According to r2SCAN, from the optical spectrum, ScTiPt2 (Fm-3m) has a plasma energy of the free electrons of 5.84 eV.